1. Ti5TaIr2 (space group P-4m2, #115), Ni_{Ir}, 1 in 8: HSE12 near-Fermi-level density of states (DOS, window half-width ≈ 0.4 eV) 0.606 states/eV per atom
2. Pt2Al3 (space group P-3m1, #164), Ga_{Al} (6-fold site), 1 in 27: BEEF-vdW near-Fermi-level density of states (DOS, window half-width ≈ 0.4 eV) 0.205 states/eV per atom
3. NiBiTe (space group Pmn21, #31), Cu_{Ni}, 1 in 8: r2SCAN near-Fermi-level density of states (DOS, window half-width ≈ 0.4 eV) 0.480 states/eV per atom
4. Y2Hf3Zn2 (space group R3m, #160), In_{Zn} (next to 4 Hf, 4 Y and 3 Zn), 1 in 8: HSE06 near-Fermi-level density of states (DOS, window half-width ≈ 0.4 eV) 0.546 states/eV per atom